DFT-r2SCAN run on orthorhombic MoWSi₆C₈ in Amm2 (remark: doubtful: the cells may be in different spin or electronic states, so their differences needn't come from the stated change) finished: average nearest-neighbor distance around Mo (CN = 4) = 2.035 angstrom